DFT results

crystal	space group	system	method	remark	result
bond scission of adsorbed CHCHCCHCHC that gives CCHCHCCHC* and H* on nickel (111)	-	-	harmonic transition-state theory on optB88-vdW//rev-vdW-DF2	the same calculation in rev-vdW-DF2 missed its lab check on barriers	log10 of the forward rate constant in s⁻¹ (200 °C) 7.9; log10 of the forward rate constant in s⁻¹ (300 °C) 9.0; log10 of the forward rate constant in s⁻¹ (400 °C) 9.7; log10 of the backward rate constant in s⁻¹ (300 °C, per site at unit coverages) 7.9
otherwise hydrogen-covered silicon (001)-(2×1) surface with SB steps in the nonrebonded configuration	-	reaction CH3* + H* → CH4(g) (recombinative desorption) at two neighbouring atoms of a step's edge (Si-CH3 and Si-H), 4.73 nm² cell	transition-state theory on r2SCAN+rVV10	this method missed its lab check on barriers; a spin crossing wasn't calculated; a state with two lone dangling bonds may have a lower, spin-polarized form	log10 of the rate constant of crossing the barrier in s⁻¹ (400 °C) -8.8; log10 of the rate constant of crossing the barrier in s⁻¹ (600 °C) -3.8; log10 of the rate constant of crossing the barrier in s⁻¹ (800 °C) -0.6; log10 of the rate constant of crossing the barrier in s⁻¹ (1000 °C) 1.5
quartz (silica)	P3221, trigonal	point defect Fe_Si, in its lowest form at each charge	DFT-HSE06	the supercell may bias an open shell's anisotropy; not checked against measurements	transition level above the valence band top at a hydrostatic volume change of -1.5% (+1/0) 0.486 eV; transition level above the valence band top at a hydrostatic volume change of +1.5% (+1/0) 0.416 eV; transition level above the valence band top at -2% biaxial strain in the (001) plane (+1/0) 0.527 eV; transition level above the valence band top at +2% biaxial strain in the (001) plane (+1/0) 0.395 eV; transition level above the valence band top at -1% strain under uniaxial stress along [100] in the most favourable orientation (+1/0) 0.459 eV; transition level above the valence band top at +1% strain under uniaxial stress along [100] in the most favourable orientation (+1/0) 0.424 eV
InGaZnO4 quenched into the amorphous state at 3 K ps⁻¹	-	O atom (bonded to 1 In, 1 Ga and 2 Zn; 3.11 Å from the defect) at interstitial H (charge -1; as a hydroxyl; nearest metals Ga at 2.4 Å, In at 2.6 Å, Ga at 2.7 Å, Ga at 2.9 Å and Zn at 3.1 Å)	DFT-r2SCAN	such values missed their lab check; a learned potential made the glass; metals trap two of the electrons, and in HSE06 such forms are almost never as stable as charge +1; the sign means little, as η is near 1	quadrupole coupling C_Q of ¹⁷O -2.10 MHz; field-gradient asymmetry η 0.93
ferroelectric lithium niobate	R3c, rhombohedral	point defect Si_Li	DD-RSH-CAM	a further charge may be stable	highest stable charge 3 e; lowest stable charge 0.00 e
CrB4	Pnnm	r2SCAN structure, axes c < a < b	PBEsol + Boltzmann transport with a constant mean free path	not checked against measurements	transverse orbital magnetoresistance Δρ/ρ (averaged over three axes, with field times mean free path at 100 T nm) 1.8 %; transverse orbital magnetoresistance Δρ/ρ (averaged over three axes, with field times mean free path at 1000 T nm) 65 %; longitudinal orbital magnetoresistance Δρ/ρ (averaged over three axes, with field times mean free path at 100 T nm) 0.94 %; longitudinal orbital magnetoresistance Δρ/ρ (averaged over three axes, with field times mean free path at 1000 T nm) 19 %
the aqueous conversion of [CeCl2(H2O)6]²⁺ (square antiprismatic, singlet) to [CeCl2(H2O)5]²⁺ (pentagonal bipyramidal, singlet)	-	balanced by liquid water	ωB97M-V/SMD//B3LYP-D4 with no outer waters	not checked against measurements	standard Gibbs energy change at 25 °C 15.2 kJ/mol
gas-phase reaction InBr3 + NH3 → InBr2(NH2) + HBr	-	-	CCSD(T)//PBE0-D3(BJ)	not checked against measurements	reaction enthalpy at 298 K 105.8 kJ/mol